Simulation summary

Crystal, Symmetry, Functional, K_0 [GPa]
tetragonal Rb₂NaZrOF₅, "I4mm, no. 107", SevenNet-l3i5+D3(BJ) (machine-learned potential), 39